Simulation summary

Compound; System; Theory; Remark; Barrier height from the adsorbed reactant to the transition state [eV]
reaction Ru(C2H5)Cp(CO)2* → Ru(C2H5)(CO)2* + (Cp)* on Ru(10-15) precovered with 11.8 H per nm²; 1.69 nm² cell; RPBE//rev-vdW-DF2; "the barrier may be too high, as the path starts above the reactants' lowest state; DFT didn't follow the whole path; the reactant is unbound in this method, so this means little"; 1.20
the reaction Al(N(CH3)2)(Cp)* → Al(N(CH3)2)* + (Cp)* on Al/Cu-terminated η2-CuAl(001) (axes b < c < a); -; r2SCAN+rVV10//rev-vdW-DF2; the same calculation in rev-vdW-DF2 missed its lab check; 0.53